First-principles data

| compound | space group | case | theory | remark | result |
|---|---|---|---|---|---|
| In5P2As2Sb | R3m | - | DFT (PBEsol) | doubtful | c-axis phonon thermal conductivity κ_ph at T = 300 K 7.601 W m-1 K-1 |
| Fr₂AsOCl₄F | No. 107 | -0.8% uniaxial strain along [001] | HSE06 hybrid DFT | - | theoretical minimum direct band gap 3.571 eV |
| BaAuAlGe₂ | No. 107 | - | HSEsol+SOC | - | volume 21.9 Å^3/atom |
| Ta₅NbN₆ | No. 44 | - | DFT (PBEsol) | - | volume 11.2 Å^3/atom |
| MgCaO₂ | No. 59 | - | r2SCAN meta-GGA | - | Debye temperature from elastic constants 754.7 K |
| Cd2Hg2ZnSe5 | Cm | -1.5% biaxial strain in the (001) plane | Stillinger-Weber (force field) | - | energy difference ΔE with respect to the unstrained lattice 3.497 meV/atom; ⟨σ_∥⟩ (tension positive) -1.409 GPa |
| Zr2Si2TeSe | P4mm | - | PET-OMAD-S (machine-learned potential) | - | arithmetic mean of the Voigt and Reuss shear moduli 54.00 GPa; E_VRH 132.8 GPa; C11 184.9 GPa; C12 68.25 GPa; C13 63.92 GPa; C33 71.85 GPa |
| Rb₂MgCdAs₂ | No. 115 | - | DFT (PBEsol) | - | C13 14.18 GPa; C33 32.89 GPa; C44 11.98 GPa; Poisson's ratio from the Hill-averaged bulk and shear moduli 0.232; aggregate compressional wave velocity V_P 3.259 km/s; polycrystalline shear wave velocity 1.926 km/s |
| CaZr₂Pt₂ | No. 139 | - | LDA (VWN) | - | theoretical E_gap 0.00 eV |
| C54 RuAl₂ | - | -1.5% uniaxial strain along [010] | DFT-LDA | - | volume 13.3 Å^3/atom |
| Tl3RbS2 | P-4m2 | at 0.5 GPa | HSE06 hybrid DFT | - | volume 34.1 Å^3/atom |
| Ba2B2S5 | P1 | - | HSE06 hybrid DFT | - | theoretical E_gap 3.68 eV |
| Si₇C | No. 6 | - | r2SCAN meta-GGA | - | theoretical E_gap 0.00 eV |
| SrCu₂Ga | No. 166 | - | HSE06 hybrid DFT | doubtful: it includes the strain energy of another functional's geometry | ΔH_f -0.26 eV atom⁻¹ |
| SrSeO4 | I41/amd | - | HISS+SOC | - | theoretical minimum direct band gap 6.970 eV |
| mercury selenide (HgSe) | No. 36 | - | DFT-LDA | - | highest zone-center phonon frequency of the computed cell 185.0 cm^-1 |